According to DFT (PBEsol), HgVF6 (space group R-3, no. 148) has a calculated energy gap of 0.00 eV.
According to r2SCAN meta-GGA, LuGaAl2O6 (space group P4/mmm, no. 123) has a density of states N(E) averaged over approximately EF ± 0.2 eV of 0.221 states/eV per atom.